DFT results

With r2SCAN+rVV10, we obtain for a Sb₃Te₂(0001) slab [R-3m, no. 166] a surface energy σ of 0.27 J/m^2.
Calculations on a Zr₄Rh₂N(210) slab [Fd-3m, no. 227] with PBEsol yield a surface energy σ of 2.24 J/m^2.
Calculations on a Pd₁₂InBi₃(113) slab [P4/mmm, no. 123] with r2SCAN yield a surface energy σ of 1.06 J/m^2.
Calculations on an Ag₁₆ScB₁₅Se₃₂(110) slab [I-4, no. 82] with r2SCAN yield a surface energy σ of 0.18 J/m^2.
Calculations on a Ge₂As₂Te₅(0001) slab [P-3m1, no. 164] with r2SCAN+rVV10 yield a surface energy σ of 0.17 J/m^2.
Calculations on a LaNi₄Pt(221) slab [Cmmm, no. 65] with r2SCAN yield a surface energy σ of 1.83 J/m^2.
With r2SCAN, we obtain for the (110) surface of InAl4Sb5 [Imm2] a surface energy σ of 0.73 J/m^2.
With r2SCAN, we obtain for a Ba₃AlO₅(011) slab [Pnma, no. 62] a surface energy σ of 0.57 J/m^2.
Calculations on an AgCdSb(110) slab [F-43m, no. 216] with r2SCAN+rVV10 yield a surface energy σ of 0.70 J/m^2.
Calculations on a Rh₂NiSn(111) slab [Fm-3m, no. 225] with r2SCAN yield a surface energy σ of 1.80 J/m^2.
With r2SCAN, we obtain for a Ti₂ZnN MAX phase(0001) slab a surface energy σ of 1.96 J/m^2.
With r2SCAN+rVV10, we obtain for an orthorhombic strontium plumbate(100) slab [Pnma, no. 62] a surface energy σ of 1.21 J/m^2.